First-principles data

Within DFT-r2SCAN, Y3CoAlS7 (P63) is found to have a conduction-band effective mass of 7.90 mₑ.
Ni2VS3 (P21/m) was studied in r2SCAN+rVV10, where its cell volume per atom equals 16.1 Å^3/atom.
C10H12Br4N2Pb (C2/m) was studied in r2SCAN+rVV10 shifted to the HSE06 gap, where its refractive index at 589 nm at 50° to the c axis equals 2.10, its index of refraction at 38° to the a-axis for a wavelength of 589 nm equals 2.17 and its index of refraction along b at a wavelength of 589 nm equals 2.46.
NiInGe (F-43m) was studied in DFT-r2SCAN, where its density of states at the Fermi level equals 0.35 per eV per atom.